Calculated properties

1. Zr4As3 (I-43d), neutral Zr vacancy, 28-atom cell, Zr-rich: DFT-r2SCAN defect formation energy 1.47 eV
2. Ca3Mg2Al intermetallic (P2/m, No. 10), neutral Mg vacancy (next to 8 Ca and 6 Mg), 48-atom cell, μi = μi(pure element): rMS-RPBEl (remark: doubtful: it includes the strain energy of another functional's geometry) defect formation energy 0.70 eV
3. magnesium zinc oxide Mg3Zn4O7 (C2, No. 5), neutral O self-interstitial, 28-atom cell, μi = μi(pure element): vdW-DF (remark: doubtful: it includes the strain energy of another functional's geometry) defect formation energy 1.98 eV
4. LuScCu2O2Se2 (P4mm), neutral H interstitial, 32-atom cell, from the pure elements: DFT-PBEsol defect formation energy 1.28 eV
5. YSc7 intermetallic (Fm-3m, No. 225), neutral O at an interstitial site, Y-rich limit, 32-atom supercell: DFT-HSE06 (remark: doubtful: it includes the strain energy of another functional's geometry) defect formation energy -6.22 eV
6. 2H-WS2, neutral Ar at an interstitial site, W-rich limit, 24-atom supercell: rev-vdW-DF2 defect formation energy 3.39 eV
7. scandium gallium aluminum nitride ScGaAlN3 (Cmc2_1, No. 36), neutral Sc antisite on the Al site, 24-atom cell, μi = μi(pure element): optB86b-vdW (remark: doubtful: it includes the strain energy of another functional's geometry) defect formation energy -0.01 eV
8. Ni2AuAgSn4 intermetallic (C2/m, No. 12), neutral Sn vacancy (next to 1 Ag, 2 Au and 3 Ni), 32-atom cell, μi = μi(pure element): r2SCAN+rVV10 defect formation energy 2.29 eV